Calculated properties

* C4Mn8Sn (I4/m): r2SCAN magnetization M 1.6 μ_B/atom
* Hf5O13Y2 (P1): r2SCAN magnetization M 0.0 μ_B/atom
* SiTc3 (Immm): r2SCAN magnetization M 0.0 μ_B/atom
* InGaSb2 (I-42d): r2SCAN magnetization M 0.0 μ_B/atom